Q: What does HSE06 hybrid DFT give for Hf substituting for Sc in ScZrCoZn [F-43m] (1 in 8)?
A: The density of states within about 0.4 eV of the Fermi energy is 0.451 states/eV per atom, the spin polarisation near the Fermi level is 18.79 %, the total magnetic moment per cell is 5.605 μB and the maximum site-projected spin moment is 1.881 μB.

Task: estimate the HSE06 hybrid DFT result for Ra2TlTaO6 [Fm-3m, cubic].
Answer: cell volume per atom 15 Å3/atom

Task: estimate the GGA-PBEsol result for a (11-20)-oriented Sr2PdZn surface [R3m, rhombohedral] (8.8 Å thin film).
Answer: surface energy per unit area 0.7 J/m²

Task: estimate the GGA-PBEsol result for P substituting for O (5-fold site) in LaO2 [C2/m] (1 in 36).
Answer: total magnetic moment per cell 1 μB and maximum site-projected spin moment 0.141 μB

Task: estimate the HSE06 hybrid DFT result for a (110)-oriented Mg4In2N surface [I4_1/amd, tetragonal] (7.7 Å thin film).
Answer: calculated energy band gap 0.0 eV

Q: What does r2SCAN meta-GGA give for a (110)-oriented GaGe2Sb surface [I-42d, tetragonal] (4.2 Å thin film)?
A: The average nearest-neighbor distance ⟨d_NN⟩ is 2.509 Å, the z_max − z_min of the slab's atomic positions is 2.923 Å and the shortest interatomic distance is 2.463 Å.

Q: What does DFT-LDA give for Al2B5N5As2 [R3m, rhombohedral]?
A: The density of states within about 0.4 eV of the Fermi energy is 0.104 states/eV per atom.

Task: estimate the HSE06 hybrid DFT result for a (010)-oriented Ag2Zn2TeO6 surface [C2/m, monoclinic] (4.6 Å thin film).
Answer: calculated energy band gap 2.6 eV

Q: What does SCAN+rVV10 give for a (010)-oriented Zr6C2O surface [Pnnm, orthorhombic] (11.3 Å thin film) (remark: doubtful: it includes the strain energy of another functional's geometry)?
A: The surface energy per unit area is 2.5 J/m².

Task: estimate the r2SCAN meta-GGA result for a neutral V_O center (site 2 of 4) in La3TiAl2O9 [Cmmm, orthorhombic] (30 atoms/cell).
Answer: total magnetic moment per cell 2 μB and maximum site-projected spin moment 0.618 μB

Q: What does v2-sregTM give for Au2Ag3 [Immm, orthorhombic]?
A: The density of states within about 0.2 eV of the Fermi energy is 0.259 states/eV per atom.

Q: What does r2SCAN meta-GGA give for SrTeV2O8 [C2/m]?
A: The median optical transition energy E_med is 5.888 eV.

Q: What does HSE06 hybrid DFT give for a neutral F_i center in MgCd5S6 [R3, rhombohedral] (24-atom simulation cell, with respect to the elemental phases) (remark: doubtful: it includes the strain energy of another functional's geometry)?
A: The ΔE_f is -1.0 eV.

Task: estimate the GGA-PBEsol result for Sc3Co2Si4 [C2/m, monoclinic].
Answer: lowest zone-center optical phonon frequency (negative if imaginary) 130.3 cm^-1

Task: estimate the r2SCAN0 result for a neutral V_Ga center (site 5 of 6) in ordered In0.25Ga0.75As0.125Sb0.875 [Cm, monoclinic] (48 atoms/cell).
Answer: calculated E_gap (HOMO-LUMO) 0.000 eV

Q: What does TASK give for a film, in (110) orientation, of Y8RuCu2 (~10 Å thick, indexed on the ordered crystal's axes)?
A: The calculated energy band gap is 0.0 eV.

Q: What does PET-OMat-S (machine-learned potential) give for a (101)-oriented Zr3Mn2Zn surface [P4/mmm, tetragonal] (9.1 Å thin film)?
A: The surface energy per unit area is 1.7 J/m².

Q: What does HSE06 hybrid DFT give for ordered In0.6Al0.4P [Cm, monoclinic]?
A: The a is 13.42 Å, the lattice parameter b is 4.045 Å, the lattice parameter c is 9.913 Å, the D_calc is 3.921 g/cm³, the average nearest-neighbor distance ⟨d_NN⟩ is 2.421 Å and the β angle of the conventional unit cell is 119.5 deg.

Task: estimate the HSE06 hybrid DFT result for ordered Ta0.75Nb1.25C [P3m1, trigonal].
Answer: density of states within about 0.4 eV of the Fermi energy 0.235 states/eV per atom

Task: estimate the r2SCAN meta-GGA result for BaSr3Bi2S [I4mm, tetragonal].
Answer: E_f -1.5 eV/atom

Task: estimate the BEEF-vdW result for a neutral Sb vacancy in Sr2PtNSb [P4/mmm] (30-atom cell, from the pure elements).
Answer: ΔE_f 1.3 eV

Q: What does PBEsol+D3 give for LiLuS2 [R-3m, rhombohedral]?
A: The calculated largest eigenvalue gap in the neighborhood of the Fermi level is 1.820 eV and the calculated E_gap (HOMO-LUMO) is 1.820 eV.

Task: estimate the MS0 result for the (11-20) surface of Cs2NaMnH6 [P-3m1] (9.3 Å film).
Answer: maximum site-projected spin moment 1.963 μB

Task: estimate the r2SCAN meta-GGA result for a Rh_Cu center in BaCu2O2 [I4_1/amd, tetragonal] (1 out of 12).
Answer: a 5.745 Å, lattice parameter c 10.05 Å, mean distance between the dopant and its 2 nearest neighbours 1.967 Å and per-atom volume change ΔV/V_0 0.743 %

Q: What does r2SCAN meta-GGA give for a (110)-oriented Sc4Zr5 surface [I4/mmm, tetragonal] (13.5 Å thin film)?
A: The surface energy per unit area is 1.2 J/m².

Task: estimate the r2SCAN meta-GGA result for a neutral V_In center (next to 4 P) in ordered InP0.75As0.25 [P-4m2, tetragonal] (32 atoms/cell) (remark: doubtful).
Answer: calculated largest eigenvalue gap in the neighborhood of the Fermi level 0.494 eV

Task: estimate the GGA-PBEsol result for a neutral Sn_i center in BaCuSn [P6_3/mmc, hexagonal] (24-atom simulation cell, with respect to the elemental phases) (remark: doubtful: a label or description may not fit the structure that was computed).
Answer: ΔE_f -0.4 eV

Experiment gives Te (P3121) a band gap of 0.34 eV (300 K).
Q: What does rSCAN give for tellurium [P3_121, trigonal]?
A: The calculated minimum direct band gap is 0.534 eV.

Q: What does TASK give for an isolated sheet of InTaOBr4 [C2, monoclinic] (2 monolayers)?
A: The IP is 6.4 eV.

Q: What does HSE06 hybrid DFT give for a (10-10)-oriented MnHfSb2 surface [P-3m1, trigonal] (10.3 Å thin film)?
A: The calculated energy band gap is 0.0 eV.

Q: What does HISS give for a (010)-oriented Sr2HfPbO6 surface [P2_1/c, monoclinic] (11.8 Å thin film)?
A: The IP is 7.6 eV.

Q: What does HSE06 hybrid DFT give for a (001)-oriented cobalt tellurite surface [Pnma, orthorhombic] (7.9 Å thin film) (remark: not the ground state)?
A: The surface energy per unit area is 0.5 J/m².